With PET-OMat-S (machine-learned potential), we obtain for Ti2V2SiGe [I4mm] a bulk modulus K of 152 GPa.

With PET-OMat-S (machine-learned potential), we obtain for CoIr3Ge2 [P3m1] a bulk modulus K of 200 GPa.